Calculated properties

RPBE gives Si at the Al site in the (111)-oriented Al3Sc/TiN coincidence-lattice interface with Ti-terminated TiN (A = 0.87 nm² per solute, coincidence lattice of 1:4 surface meshes, azimuthal rotation 0°, TiN strained by -3.4% and -3.4%) (remark: the same calculation in r2SCAN missed its lab check; an idealized interface, with no sites tried inside the TiN; the conductor would break within itself first) a ΔW_sep per solute atom (Rice-Wang), solute on the Al3Sc fracture surface, negative for embrittlement of -0.16 eV.
r2SCAN+rVV10 predicts that the band of the As-H stretch of AsH2 bonded to Si (the lower in wavenumber of 2 such; one mode per cell) at the reacting site after the step AsH3(g) → AsH2* + H* (at the two atoms of one dimer (bare Si and bare Ge)) on clean 2×1-reconstructed Si(001) surface (cell covering 2.4 square nanometres) (remark: not checked against measurements; this method's intensities are noisy on Si and Ge, and weak ones by twofold or more; the product may have lower forms) has an IR intensity per cell from the dynamic dipole normal to the surface of 0.7 km/mol.